Computed values

HISS predicts that TiCoGe [P63/mmc] (on the lattice of MnCoGe) has a net spin moment of 0.50 Bohr magnetons per atom. r2SCAN gives FrRuCl₄F₂ [P1̄] (remark: not the ground state) a net spin moment of 0.38 Bohr magnetons per atom. rMS-RPBEl predicts that monoclinic O$_{4}$VZn$_{2}$ [C2/m, #12] has a net spin moment of 0.14 Bohr magnetons per atom. LDA predicts that monoclinic CrLi$_{3}$Mo$_{2}$O$_{6}$ [C2/m, #12] (remark: not the ground state) has a net spin moment of 0.15 Bohr magnetons per atom. HLE17 predicts that MnCd3Se4 [P-42m] has a net spin moment of 0.00 Bohr magnetons per atom. MS-B86bl predicts that VHfS4 [P-6m2] (on the lattice of WHfS4) has a net spin moment of 0.17 Bohr magnetons per atom. TM gives hexagonal CN$_{4}$Ti$_{5}$ [P$\bar{6}$m2, #187] a net spin moment of 0.11 Bohr magnetons per atom. r2SCAN gives cubic AlO$_{6}$RuSr$_{2}$ [Fm$\bar{3}$m, #225] (biaxially strained by +1% in the (001) plane) (remark: not the ground state) a net spin moment of 0.30 Bohr magnetons per atom. HSE12s predicts that wolframite-type nickel molybdate (biaxially strained by +1% in the (010) plane) (remark: not the ground state) has a net spin moment of 0.33 Bohr magnetons per atom. r2SCAN predicts that cubic Co$_{4}$NbNi [F$\bar{4}$3m, #216] (at the lattice parameters of NbRhCo$_{4}$) has a net spin moment of 1.07 Bohr magnetons per atom. PBEsol predicts that cubic perovskite lanthanum orthoferrite has a net spin moment of 0.54 Bohr magnetons per atom. In the lab, LaFeO3 (orthorhombic perovskite, Pnma) shows a saturation moment per atom of 0.0088 μB (single crystal, in a saturating field, weak ferromagnetic moment of canted antiferromagnet). LDA gives tetragonal Ba$_{2}$O$_{6}$RuSr [I4/m, #87] (biaxially strained by -1.5% in the (001) plane) (remark: not the ground state) a net spin moment of 0.19 Bohr magnetons per atom. PBEsol predicts that PtMn [P4/mmm] has a net spin moment of 0.00 Bohr magnetons per atom. HSE06 predicts that MnWO4 [P-1] (remark: not the ground state) has a net spin moment of 0.83 Bohr magnetons per atom. LDA predicts that L12 CrPd3 [Pm-3m] (+4.5% shear strain between [110] and [001]) (remark: not the ground state) has a net spin moment of 0.61 Bohr magnetons per atom. PBEsol predicts that cubic FeO$_{6}$Pb$_{2}$W [Fm$\bar{3}$m, #225] (at the lattice parameters of Ba$_{2}$FeWO$_{6}$) has a net spin moment of 0.40 Bohr magnetons per atom. HSE12s predicts that Zr2CrAu [Fm-3m] (on the lattice of Zr2MoAu) has a net spin moment of 0.68 Bohr magnetons per atom. TPSSh predicts that monoclinic Br$_{2}$CoF$_{2}$K$_{2}$ [C2/m, #12] has a net spin moment of 0.43 Bohr magnetons per atom. PBEsol+SOC gives rhombohedral CoCrF$_{6}$ [R$\bar{3}$, #148] (remark: not the ground state) a net spin moment of 0.71 Bohr magnetons per atom. PBEsol predicts that monoclinic Ca$_{5}$O$_{6}$V [C2/m, #12] (uniaxial strain ∥ [010]: -2%) (remark: not the ground state) has a net spin moment of 0.25 Bohr magnetons per atom. optB86b-vdW predicts that orthorhombic HfMn$_{6}$Ta$_{3}$Zr$_{2}$ [Cmmm, #65] has a net spin moment of 0.09 Bohr magnetons per atom. r2SCAN predicts that Co2MnNiB2 [Fmm2] (+0.75% shear strain between [001] and [100]) has a net spin moment of 1.08 Bohr magnetons per atom. HSE06 predicts that trigonal Cu$_{3}$Ni$_{2}$Pt [P3m1, #156] has a net spin moment of 0.33 Bohr magnetons per atom. rVV10 predicts that trigonal MnTe$_{4}$Ti [P$\bar{3}$m1, #164] (under +0.75% shear between [11$\bar{2}$0] and [0001]) has a net spin moment of 0.46 Bohr magnetons per atom. r²SCAN+SOC gives tetragonal CoTi$_{5}$ [P4/mmm, #123] a net spin moment of 0.04 Bohr magnetons per atom. mTASK predicts that Mn2As [P4/nmm] has a net spin moment of 2.81 Bohr magnetons per atom. LAK predicts that tetragonal CrMn$_{2}$Ni [P4/mmm, #123] (uniaxial strain ∥ [100]: -0.75%) has a net spin moment of 2.41 Bohr magnetons per atom. LDA gives hexagonal FeNi$_{5}$ [P$\bar{6}$2m, #189] a net spin moment of 0.90 Bohr magnetons per atom. PBEsol predicts that tetragonal CoMn$_{4}$PdV$_{6}$ [I4/mmm, #139] has a net spin moment of 0.09 Bohr magnetons per atom. WC gives MnCo4Al2In [Pmmm] a net spin moment of 0.57 Bohr magnetons per atom. HSE06 gives Mg2Sc2MoWO8 [C2/m] (+1.5% uniaxial strain along [010], other dimensions held) (remark: not the ground state) a net spin moment of 0.00 Bohr magnetons per atom. PBEsol gives orthorhombic IrMnRhSn [Pmmm, #47] (at the lattice parameters of MnCoIrSn) a net spin moment of 1.02 Bohr magnetons per atom.